orthorhombic Ga3La4Rh (Pmm2, #25) was studied in HISS, where its density of states within about 0.4 eV of the Fermi level equals 0.691 states/eV per atom.

As measured, bulk GaP (phase not stated) has a band gap of 2.25 eV (300 K, thermal band gap). A (0001) slab of rhombohedral GaP (gallium(III) phosphide) (R-3m, #166) (12.7 Å film) was studied in HSE (remark: doubtful: the k-mesh, or the interpolation on it, may be too coarse), where its computed band gap equals 0.00 eV.

orthorhombic Fe4Ni5Pd (Pmmm, #47) was studied in GGA-PBEsol, where its density of states within about 0.4 eV of the Fermi level equals 0.882 states/eV per atom, its spin polarisation near the Fermi level equals -37.91 %, its shear modulus (Hill average) equals 93.30 GPa, its Young's modulus (Hill average) equals 244.1 GPa, its largest spin moment on one atom equals 2.761 μB and its Poisson's ratio (Hill average) equals 0.308.

tetragonal Ge4MnNi4Si2 (I-42m, #121) was studied in HSE (remark: doubtful: it includes the strain energy of another functional's geometry), where its formation energy equals -0.20 eV/atom.

Within r2SCAN+rVV10, orthorhombic BC3K2N3(010) (Fdd2, #43) (6.6 Å film) is found to have an ionization potential of 3.92 eV.

tetragonal O4OsRb2(101) (I-42m, #121) (5.1 Å film) was studied in r²SCAN, where its electron affinity equals 2.14 eV.

tetragonal Au2BaSi(110) (I41/amd, #141) (9.4 Å film) was studied in GGA-PBEsol, where its work function equals 3.26 eV.

Within MACE-MPA-0 (machine-learned potential), tetragonal Cu2RhTi(100) (I4/mmm, #139) (3.6 Å film) is found to have a surface energy of 1.72 J/m2.

The (110) surface of ZrMoO4 (I41/amd) (3.5 Å film) was studied in r²SCAN, where its magnetic moment equals 0.33 μB/atom.

Within HSE, chalcopyrite beryllium silicon nitride (remark: doubtful) is found to have a hole mass (harmonic mean over directions) of 0.658 m_e.

Within revPBE0, an Ag-on-Ge substitution (AgGe) in zinc metagermanate ilmenite (1 in 8) is found to have a net spin moment of the cell of 1 μB and a largest spin moment on one atom of 0.455 μB.

A neutral Al antisite on the Ga site (AlGa) (site 6 of 7) in monoclinic AlGa7N6P2 (Cm, #8) (32-atom cell) was studied in MS0, where its computed gap between filled and empty levels equals 0.164 eV.

tetragonal CoIr2Zn(100) (I-4m2, #119) (3.7 Å film) was studied in PBEsol+SOC, where its density of states within about 0.2 eV of the Fermi level equals 0.949 states/eV per atom, its largest spin moment on one atom equals 1.316 μB and its largest orbital moment on one atom, in size equals 0.089 μB.

Within r²SCAN, HgGa4Sb4Se (Cm) is found to have a lattice constant a of 7.520 Å, a lattice constant b of 4.343 Å and a lattice constant c of 17.90 Å.

Within r²SCAN, a (010) slab of orthorhombic BaMnF4 (barium manganese fluoride) (Cmc21, #36) (15.1 Å film) (remark: not the ground state) is found to have an ionization potential of 4.39 eV.

La substituting for K in K2HfTaO6 (Fm-3m) (1 in 8) was studied in LDA, where its density of states within about 0.4 eV of the Fermi level equals 0.358 states/eV per atom.